Q: What does PBE+D3(BJ) give for HfW3S8 (P-6m2, hexagonal) (-3% (0001) biaxial strain, out-of-plane dimension fixed)?
A: The average nearest-neighbour interatomic distance is 2.418 Å, the shortest center-to-vertex distance in the Hf coordination polyhedron is 2.465 Å and the longest Hf bond length in the first coordination shell is 2.465 Å.

Q: What does r²SCAN give for InBiGaAlSb4 (Aem2) (-3% biaxial strain in the (100) plane, other dimensions held)?
A: The average nearest-neighbour interatomic distance is 2.697 Å, the shortest center-to-vertex distance in the Ga coordination polyhedron is 2.633 Å and the longest Ga bond length in the first coordination shell is 2.652 Å.

Task: estimate the GGA-PBEsol result for MnSn2 (I4/mcm) (-2.25% biaxial strain in the (100) plane, other dimensions held).
Answer: average nearest-neighbour interatomic distance 2.681 Å, shortest center-to-vertex distance in the Sn coordination polyhedron 2.721 Å and longest Sn bond length in the first coordination shell 3.431 Å

Task: estimate the rev-vdW-DF2 result for ZnCl2 (R-3m, rhombohedral) (keeping the MnCl2 lattice).
Answer: average nearest-neighbour interatomic distance 2.502 Å and average nearest-neighbor distance at the 6-coordinate Zn site 2.502 Å